Computed values

## V6Zn2N [P4/mmm]
SevenNet-0 (machine-learned potential) results
enthalpy of formation: -0.3 eV atom⁻¹

## NbHf2O6 [P42/mnm, no. 136]
PBEsol results
enthalpy of formation: -3.2 eV atom⁻¹